First-principles data

DFT (PBEsol) gives substitutional Al on the Hf site in the TiN(001)/m-HfO2(010)/TiN(001) MIM stack, O-rich by 7.5 per nm² (monoclinic HfO2 region, 3.4 Å away from the last atomic plane of the electrode at interface 1, bonded to 7×O, 9.4×10¹³ cm⁻²) (remark: one site in one model; the defect moves or rebonds away from this site; includes a wider rearrangement of the stack; another form of the defect shifts it differently; only its sign was checked against measurements) an electron barrier shift (positive for an increase in effective work function) of 0.06 eV.